First-principles data

When a C atom (in C5HF6O2; bonded to H and 2 C) of reacted hexafluoroacetylacetone (enol) (split into C5HF6O2 (on Hf and O) and H (on O)) on pristine monoclinic HfO2(001) (adsorbed at a surface density of 0.95 × 10¹⁴ per cm²) is calculated with HSE06 ΔSCF on r²SCAN+rVV10 geometries (remark: its lab check passed, but had no case like this; the surface is metastable, as it has a lower form; other products may be lower), the E_B(C 1s) (adsorbate-free surface E_vac = 0, calibrated to one experimental line) is 289.55 eV.